formula	symmetry	theory	V/N [Å³/atom]
Sr<sub>2</sub>Pd<sub>4</sub>SnSi<sub>3</sub>	P-4m2, #115	r2SCAN	20
PbAc<sub>2</sub>Br<sub>2</sub>	R-3m, #166	r2SCAN+rVV10	39
PtGa<sub>2</sub>Al	Cmcm, #63	r2SCAN	16
Mg<sub>3</sub>In<sub>2</sub>Sn<sub>4</sub>	C2/m, #12	r2SCAN	25
Mg2AgGa3	Fmmm	r2SCAN	18
Ba<sub>2</sub>AmWO<sub>6</sub>	C2/m, #12	r2SCAN+U	16
TlSrLaCuO5	P4mm	r2SCAN+U	14
GaSiP<sub>3</sub>	Pnma, #62	r2SCAN	18
CuCd2F8	C2/m	r2SCAN	12
Hf<sub>3</sub>AuIn<sub>2</sub>	P4/mmm, #123	r2SCAN	21
Rb6ZnCoO5	Cm	r2SCAN+U	22
KPrSeS	R3m, #160	r2SCAN+rVV10	29